| crystal | case | method | remark | result |
|---|---|---|---|---|
| the reaction Ti(HBr)(NH)Br2* → Ti(NH)Br2* + HBr* on N/Ti-terminated TiN(100) | - | harmonic transition-state theory on RPBE//rev-vdW-DF2 | freeing the products takes more than this barrier; a reactant or product has no intact minimum | log10(kf/s⁻¹) at 200 °C 13.0; log10(kf/s⁻¹) at 300 °C 13.0; log10(kf/s⁻¹) at 400 °C 13.0 |
| the reaction N2H4* → 2 NH2* on Rh(211) | - | harmonic transition-state theory on r²SCAN+rVV10//rev-vdW-DF2 | the same calculation in rev-vdW-DF2 missed its lab check on barriers; the slab's lower magnetic state isn't used | log10(kf/s⁻¹) at 200 °C 9.4; log10(kf/s⁻¹) at 300 °C 10.2; log10(kf/s⁻¹) at 400 °C 10.7; 300 °C reverse rate constant per site at unit coverages, log10(k/s⁻¹) -10.2; log10 of the reactive sticking probability at 300 °C 0.0 |
| CH₃CH₂C(C)(O)CHCC(ads) → CH₃CH₂C(C)O(ads) + CHCC(ads) on Ru(101̄5) | - | harmonic transition-state theory on RPBE//rev-vdW-DF2 | - | log10(kf/s⁻¹) at 200 °C 4.8; log10(kf/s⁻¹) at 300 °C 6.4; log10(kf/s⁻¹) at 400 °C 7.5; 300 °C reverse rate constant per site at unit coverages, log10(k/s⁻¹) 0.2 |
| CCC* dissociation into C2* and C* on the Al-terminated Al₃Ti(110) surface | - | harmonic transition-state theory on optB88-vdW//rev-vdW-DF2 | the same calculation in rev-vdW-DF2 missed its lab check on barriers; the surface itself rearranges; the barrier may be too low, as DFT didn't follow the whole path | log10(kf/s⁻¹) at 200 °C -11.2; log10(kf/s⁻¹) at 300 °C -6.9; log10(kf/s⁻¹) at 400 °C -3.9; 300 °C reverse rate constant per site at unit coverages, log10(k/s⁻¹) 6.0 |
| reaction CH* → C* + H* on Ni/Si-terminated NiSi(010) (axes b < a < c) | - | harmonic transition-state theory on rev-vdW-DF2 | this method missed its lab check on barriers | log10(kf/s⁻¹) at 200 °C 3.9; log10(kf/s⁻¹) at 300 °C 5.5; log10(kf/s⁻¹) at 400 °C 6.7; 300 °C reverse rate constant per site at unit coverages, log10(k/s⁻¹) 9.0 |
| reaction Al(C2H5)3* → Al(C2H5)2* + C2H5* on Al/Ni-terminated NiAl(110) precovered with 4.3 CO per nm² | 0.94 nm² cell | harmonic transition-state theory on optB88-vdW//rev-vdW-DF2 | the same calculation in rev-vdW-DF2 missed its lab check on clean surfaces' barriers; it may split as it lands; may be too fast, as any rise to the separated fragments isn't counted | log10(kf/s⁻¹) at 200 °C 12.1; log10(kf/s⁻¹) at 300 °C 12.4; log10(kf/s⁻¹) at 400 °C 12.6 |
| the reaction PhEt* + O* → cyclo[C(CHCH3)CHCHCHCHCH]* + OH* on Mo(110) | PhEt: ethylbenzene | harmonic transition-state theory on optB88-vdW//rev-vdW-DF2 | the same calculation in rev-vdW-DF2 missed its lab check on barriers | log10 of the forward reaction rate per site in s⁻¹ at unit coverages and 200 °C -0.5; log10 of the forward reaction rate per site in s⁻¹ at unit coverages and 300 °C 1.7; log10 of the forward reaction rate per site in s⁻¹ at unit coverages and 400 °C 3.3; 300 °C reverse rate constant per site at unit coverages, log10(k/s⁻¹) 6.8 |
| Ta(CH₃)₃Cl₂* + AlH₃* -> Ta(CH₃)₃Cl* + AlH₃Cl* on Al-terminated Al₃Ta (110) | - | harmonic transition-state theory on rev-vdW-DF2 | this method missed its lab check on barriers; an adsorbed state has a lower form, perhaps behind a barrier; a lower path, on which other bonds change too, may exist | log10 of the forward reaction rate per site in s⁻¹ at unit coverages and 200 °C 2.3; log10 of the forward reaction rate per site in s⁻¹ at unit coverages and 300 °C 4.0; log10 of the forward reaction rate per site in s⁻¹ at unit coverages and 400 °C 5.2 |